DFT results

DFT-PBEsol predicts that Pb2SSe (space group P-3m1) has a cell volume per atom of 33.2 Å³ per atom.